crystal	symmetry	case	functional	remark	substitution energy E_sub [eV]
Sc3ZnAl3Ge2	P31m, #157	point defect Si_Ge, 1 in 6	DFT-PBEsol	-	0.05
Sr2AgCu3P4	C222	Au substituting for Cu (5-fold site), 1 in 9	MACE-MPA-0 (machine-learned potential)	-	0.25
BiAlF6	R-3, #148	point defect Ge_Bi, 1 in 4	DFT-PBEsol	-	2.02
LiAuP2	Cc, #9	point defect Cu_Au, 1 in 10	DFT-PBEsol	-	0.58
W4MoS10	R3m, #160	point defect P_S (site 5 of 10), 1 in 30	r2SCAN+D3(BJ)	-	1.89
Mg2Pt9Sb	P4/mmm, #123	point defect Li_Mg, 1 in 8	optPBE-vdW	-	0.88
tetragonal PbTiO3	P4mm	Sc substituting for Pb, 1 in 8	PET-OMat-S (machine-learned potential)	-	-4.09
WMoSe2Te2	P-3m1, #164	substitutional vanadium impurity at the tungsten site, 1 in 6	DFT-r2SCAN	doubtful: it includes the strain energy of another functional's geometry	-0.51
Cu3AsS4	P-43m, #215	point defect Ag_As, 1 in 4	DFT-r2SCAN	-	0.56
beta1-Cu3Al	Fm-3m, #225	point defect Sb_Al, 1 in 8	SG4	-	1.23
zircon-type BiVO4	-	point defect Ga_V, 1 in 6	BEEF-vdW	-	6.36
AuSn2	C2/c, #15	point defect Bi_Sn, 1 in 16	DFT-r2SCAN	-	0.17
Ga7Te10	R32, #155	point defect Pb_Te (site 1 of 5), 1 in 20	SevenNet-l3i5 (machine-learned potential)	-	1.18
C15 PuPt2	-	point defect Co_Pt, 1 in 16	DFT-PBEsol	doubtful	0.88
MgPd3O6	Cmmm, #65	point defect Li_Mg, 1 in 4	r2SCAN+D3(BJ)-ATM	-	3.14
V3Ru5	Pbam, #55	point defect Fe_V (8-fold site), 1 in 12	DFT-PBEsol	-	1.13